Calculated properties

## HfZr2TiO8 (I-4)
PBEsol results
remark: doubtful: the cell and its end members may not have kept one structure
E$_{mix}$ (ref. HfZrO$_4$ and ZrTiO$_4$, both I41/a): 3.396 meV per atom